Task: estimate the ωB97X-D3(BJ) result for the product complex of the gas-phase ligand exchange Al(CH3CH(CH3)O)(CH3)2 + In(CH3)3 → Al(CH3)3 + In(CH3CH(CH3)O)(CH3)2 (singlet state).
Answer: In-O internuclear distance for the bond formed in going from reactants to products 2.17 angstrom and Mayer bond index of the In-O bond that the reaction creates 0.28